| compound | symmetry | method | result |
|---|---|---|---|
| Hg2PCl2 | C2/m | r2SCAN+SOC | valence-band spin-splitting energy 0.00 meV; spin-splitting parameter α of the valence band 0.00 eV Å; SOC-induced conduction-band spin splitting 0.00 meV; k-linear conduction-band spin-splitting coefficient 0.00 eV Å |
| KCuCrF6 | P21/c | r2SCAN+U | conduction-band density-of-states effective mass 24 m_e; electron effective density of states (Nc) at 300 K 3e+21 cm^-3; energy separation to the next conduction band of the same spin 0.00 eV; valence band DOS mass 17 m_e; Nv at 300 K 1.8e+21 cm^-3; E(VB) − E(VB−1) in the spin channel of the valence-band maximum 0.00 eV |